Neutral N in an interstitial position (N_i) in Sr5Cu2O8 in I4/mmm, tetragonal (45-atom cell, from the pure elements) was studied in PBEsol, where its E_f equals 2.65 eV.